Computed values

| compound | symmetry | method | theoretical electronic band gap [eV] |
|---|---|---|---|
| Cs₃Mo₂O₆F₃ | P6₃/mmc | r2SCAN meta-GGA | 4.58 |